- Pb2CuZnO4 (P4/mmm): rev-vdW-DF2 (remark: doubtful: it includes the strain energy of another functional's geometry) ΔEf -1.03 eV per atom